DFT results

Q: What does r²SCAN+rVV10 give for NpPu3Rb4Te8 [R-3m]?
A: The electron mass (in the ab plane) is 13 m_e and the electron mass (along c) is 39 m_e.

Q: What does r²SCAN give for Cs2KInH6 [Fm-3m]?
A: The field gradient Vzz (Cs) is 0.00 ×10²¹ V/m², the field gradient Vzz (K) is 0.00 ×10²¹ V/m², the field gradient Vzz (In) is 0.00 ×10²¹ V/m², the field gradient Vzz (H) is 0.45 ×10²¹ V/m², the field gradient's asymmetry (H) is 0.00 and the quadrupole coupling size (H) is 0.031 MHz.

Q: What does r²SCAN shifted to the HSE06 gap give for alpha-GeO8P2Sr?
A: The refractive index at 589 nm (at 10° from c) is 1.65, the refractive index at 589 nm (along b) is 1.66 and the refractive index at 589 nm (at 35° from a) is 1.68.

Q: What does r²SCAN give for Ba7CaSr4 [C2/m]?
A: The shear modulus is 6.6 GPa, the Young's modulus is 16.3 GPa, the Poisson ratio is 0.23, the density is 3.08 g/cm³, the hydrostatic bulk modulus is 9.9 GPa and the universal anisotropy index is 2.7.